Computed values

| Crystal | Space group | Functional | Volume [Å3/atom] |
|---|---|---|---|
| rhombohedral O$_{6}$Sr$_{4}$Zr | R$\bar{3}$c | r²SCAN | 15.8 |
| orthorhombic CEuPRu$_{2}$ | Cmcm | r²SCAN | 15.0 |